Computed values

We ran r²SCAN on Y3Ni4In7 intermetallic (space group C2/m, no. 12) and found that its unscreened free-electron (Drude) plasma energy is 3.47 eV, its minimum unscreened plasma energy over polarizations is 2.54 eV, its lowest plasmon energy ħω_pl is 12.60 eV, its −ε′/ε″ (633 nm) is 0.48, its solar-weighted absorptance of an optically thick sample is 39 % and its luminous transmittance T_lum for a 10 nm thin film is 32 %.